DFT results

Within r2SCAN+rVV10, SrPd2(100)/Cu6Sn5(001) is found to have a work of separation of 2.36 J/m², a shortest distance across of 2.43 Å and a contact potential of -0.63 eV.

CdCN2(01-12) deposited on PbSe(110) was studied in r2SCAN+rVV10 with HSE06 band edges, where its valence offset (film less substrate) equals -1.10 eV.

Within r2SCAN+rVV10 with HSE06 band edges, Pm-3m TmAu(110) on Pm-3m CsBr(110) (remark: this method failed a lab check: a barrier's change between two metals on one substrate; 4f levels left out) is found to have an electron barrier of 1.09 eV and a hole barrier of 4.48 eV.

the Os/AlSb(001) interface was studied in r2SCAN with HSE06 band edges (remark: this method failed a lab check: a barrier's change between two contacts on one III–V crystal; this method failed a lab check: a barrier's change between two nitrides or other such compounds on Si or Ge), where its electron barrier equals 0.93 eV and its hole barrier equals 0.64 eV.

Within r2SCAN+rVV10, Im-3m Cr(110) on F-43m CdS(110) is found to have a shortest distance across of 2.38 Å and an interface dipole of 0.53 eV.

CoSi2 on Si(110), with segregated Ir was studied in r2SCAN with HSE06 band edges (remark: this method failed its lab check), where its electron barrier equals 0.58 eV and its hole barrier equals 0.54 eV.

Within r2SCAN+rVV10, SiO2(101) (P4_12_12)/graphene (remark: this method missed its lab check) is found to have a static permittivity of the film along the normal of 4.03.

ZnO(11-20) deposited on Fe2O3(01-12) was studied in r2SCAN+rVV10 with HSE06 band edges, where its valence offset (film less substrate) equals -0.44 eV and its conduction offset (film less substrate) equals -1.36 eV.

Within r2SCAN+rVV10, cubic TaN(100)/GdGaO3(001) is found to have a shortest distance across of 2.06 Å and an interface dipole of -0.22 eV.

Within r2SCAN+rVV10, P63/mmc La(0001) on R-3m Ba3Nb2O8(0001) is found to have a shortest distance across of 2.30 Å.

CoS2(100)/Cs2S3(010) was studied in r2SCAN+rVV10, where its shortest distance across equals 3.50 Å and its interface dipole equals 2.25 eV.

Within r2SCAN+rVV10, Fm-3m PbS(100) on Ibam SiS2(010) is found to have a work of separation of 0.23 J/m², a shortest distance across of 3.41 Å and an interface dipole of 0.05 eV.

TiSi2(010) (Cmcm)/As2Te3(201) was studied in r2SCAN+rVV10, where its shortest distance across equals 2.59 Å and its interface dipole equals -1.05 eV.

the Tl(0001)/1L-GaS junction was studied in r2SCAN+rVV10 with HSE06 band edges (remark: this method failed a lab check: a barrier's change between two contacts, against spectra), where its electron barrier equals 0.314 eV and its hole barrier equals 2.96 eV.

Within r2SCAN+rVV10, Pm-3m ScAl3(100) on F-43m YNiBi(100) is found to have a shortest distance across of 2.38 Å and an interface dipole of 0.77 eV.

a-HfSiO4/GaN was studied in r2SCAN with hybrid band edges (remark: a learned potential made the glass), where its hole barrier equals 1.487 eV.

Pnma PtSi(011) on Fdd2 PtF4(110) was studied in r2SCAN+rVV10, where its shortest distance across equals 1.57 Å and its interface dipole equals -3.01 eV.

Within r2SCAN+rVV10, YMg(110)/HfRu(110) is found to have a work of separation of 3.07 J/m², a shortest distance across of 2.82 Å and a contact potential of -0.70 eV.

Within r²SCAN, Hf2Ga on Si(110) is found to have an interface energy of 0.09 J/m².

the Au5Sn/O-terminated diamond(001) interface was studied in r²SCAN, where its interface energy equals -1.76 J/m².

Within r²SCAN, Pd2Si on GaSb(001) is found to have an interface energy of 0.58 J/m².

Within r2SCAN+rVV10, Na2O(110)/AlSb(110) is found to have a work of separation of 1.31 J/m², a shortest distance across of 1.72 Å and an interface dipole of -1.69 eV.

P21/c Pd7Se2(001) on Fm-3m LiI(100) was studied in r2SCAN+rVV10 with HSE06 band edges (remark: this method failed a lab check: a barrier's change between two metals on one substrate), where its electron barrier equals 2.98 eV and its hole barrier equals 1.99 eV.

Within r2SCAN+rVV10, Pd(111) on ZnWO4(010) (wolframite structure) (remark: this method failed a lab check: a work of adhesion's change between two substrates) is found to have a work of separation of 1.01 J/m², a work of adhesion (at most twice the metal's surface energy) of 1.01 J/m² and a contact angle of 118 degrees.